Simulation summary

r2SCAN gives Lu on Hf's site next to Ti on Hf's site in monoclinic HfO2 [P21/c] (charge -1) (remark: such values missed their lab check) an initial-state O 1s binding-energy shift from the perfect crystal (one atom 3.0 Å from the defect's centre, the higher in value of 2 sorts there) of -0.30 eV, an initial-state O 1s binding-energy shift from the perfect crystal (one atom 3.1 Å from the defect's centre) of -0.46 eV, an initial-state O 1s binding-energy shift from the perfect crystal (one atom 3.2 Å from the defect's centre) of -0.17 eV, an initial-state O 1s binding-energy shift from the perfect crystal (one atom 3.6 Å from the defect's centre) of -0.17 eV, an initial-state O 1s binding-energy shift from the perfect crystal (one atom 3.8 Å from the defect's centre) of -0.36 eV and an initial-state O 1s binding-energy shift from the perfect crystal (one atom 4.1 Å from the defect's centre, the lower in value of 2 sorts there) of -0.40 eV.
r2SCAN gives the (Cl(O) + La(Zr)) complex in monoclinic ZrO2 (charge 0, on the O site with 3 Zr at 2.05 to 2.16 Å) (remark: such values missed their lab check) an initial-state O 1s binding-energy shift from the perfect crystal (one atom 3.6 Å from the defect's centre) of 0.19 eV, an initial-state O 1s binding-energy shift from the perfect crystal (one atom 3.8 Å from the defect's centre) of 0.07 eV, an initial-state O 1s binding-energy shift from the perfect crystal (one atom 3.9 Å from the defect's centre) of -0.16 eV, an initial-state O 1s binding-energy shift from the perfect crystal (one atom 4.6 Å from the defect's centre) of 0.20 eV, an initial-state O 1s binding-energy shift from the perfect crystal (one atom 4.9 Å from the defect's centre) of 0.41 eV and an initial-state O 1s binding-energy shift from the perfect crystal (one atom 5.3 Å from the defect's centre) of -0.18 eV.